DFT results

When the (110) surface of TiIr4Al5 (P4/mmm) (4.2 Å film) is calculated with r2SCAN, the mean density of states in a window of roughly ±0.2 eV centred on EF is 0.703 states/eV per atom. We ran r2SCAN on Cd replacing W in scheelite-type barium tungsten oxide (1 out of 8) and found that its net spin magnetisation per cell is 4 μB and its largest atomic spin magnetic moment is 0.860 μB.